First-principles data

Formula & Method & Hirshfeld partial charge on Ta in the reaction product [e] & Hirshfeld partial charge on Si in the reaction product [e] \\
\hline
insertion reaction TaCl5 + SiCl2 → Ta(SiCl3)Cl4 in the gas phase & ωB97X-D3(BJ) & 0.47 & 0.20 \\